{"formula": "BaLaGa3O7", "sg": "Cmm2", "case": "(110) surface", "xc": "r²SCAN", "surface energy [J/m^2]": 1.43}
{"formula": "Mg₃SiB₄(101̄1) slab", "sg": "P6̄m2", "xc": "r²SCAN", "surface energy [J/m^2]": 1.50}
{"formula": "Ca₁₂Al₈Sb₁₅As(102) slab", "sg": "Pm", "xc": "r²SCAN", "surface energy [J/m^2]": 0.61}
{"formula": "chalcopyrite CdSnAs₂(100) slab", "xc": "r2SCAN+rVV10", "surface energy [J/m^2]": 0.73}
{"formula": "Sc₂Zr₂O (scandium zirconium oxide)", "sg": "Fd3̄m", "case": "(111) slab", "xc": "r2SCAN+rVV10", "surface energy [J/m^2]": 1.05}
{"formula": "LiTiZn₂ intermetallic", "sg": "Fm3̄m", "case": "(211) slab", "xc": "GGA-PBEsol", "surface energy [J/m^2]": 1.68}
{"formula": "KNa₁₁Al₄F₂₄ (potassium sodium aluminum fluoride)", "sg": "R3", "case": "(0001) slab", "xc": "r²SCAN", "remark": "may be polar", "surface energy [J/m^2]": 0.60}
{"formula": "γ-Be₂(BO₃)F(011̄2) slab", "xc": "r²SCAN", "surface energy [J/m^2]": 0.82}
{"formula": "Cs₅TlSc₂(BO₃)₄(011̄4) slab", "sg": "P3̄m1", "xc": "r²SCAN", "surface energy [J/m^2]": 0.33}
{"formula": "Zn₇BeTe₈ (zinc beryllium telluride)", "sg": "F4̄3m", "case": "(331) slab", "xc": "r2SCAN+rVV10", "surface energy [J/m^2]": 0.56}
{"formula": "FeAl3N4", "sg": "P63mc", "case": "(10-10) surface", "xc": "GGA-PBEsol", "surface energy [J/m^2]": 1.83}
{"formula": "YNiSi2", "sg": "Cmcm", "case": "(131) surface, no spin", "xc": "r²SCAN", "surface energy [J/m^2]": 1.43}